- Si, Li interstitial next to substitutional Au (Li(i)–Au(Si)), charge 0, C3v symmetry: HSE06 at r2SCAN's lattice (remark: the ground state's spin is unsure) ⟨d(Li–Si)⟩ (defect Li, 3 neighbors, 64-site cell, 1 k-point) 2.453 Å